Simulation summary

Compound; Space group; Case; Method; Remark; Result
Ni₃Ag₃In₂; Pm, No. 6; -; PET-OMat-S (machine-learned potential); -; lowest optical phonon at the zone centre (negative if imaginary) 63.24 cm⁻¹
IrCo; R3̄m, No. 166; -; DFT-LDA; -; magnetic moment 0.00 μB/atom
La2FeAlO6; P4/mmm; -; RPBE; doubtful; largest spin moment on one atom 2.671 μB
copper (Cu); Fm3̄m, No. 225; at 8 GPa; PBE+D3(BJ); -; "density of states within about 0.2 eV of the Fermi level 0.288 states/eV per atom; mean Fermi velocity 11.07 10⁵ m/s"
CsYHgSe₃; Cmcm, No. 63; +2% biaxial strain in the (001) plane; TASK; -; hole mass (harmonic mean over directions) 0.606 m_e
SbGa3N4; Pm; -; GFN1-xTB (tight binding); -; volume 13.3 Å³/atom
WMo₃N₄; P3̄m1, No. 164; +4.5% biaxial strain in the (0001) plane; DFT (PBE); -; "density of states within about 0.2 eV of the Fermi level 0.442 states/eV per atom; energy relative to the unstrained cell 77.09 meV/atom; mean in-plane stress, positive in tension 25.32 GPa"
Zn₄CI₄; I4/mmm, No. 139; -; DFT (PBEsol); -; "density 6.642 g/cm³; mean distance to the nearest neighbour 2.591 Å; lattice constant a 4.970 Å; lattice constant c 15.81 Å; mean distance from the Zn site to its first shell of neighbours 2.335 Å"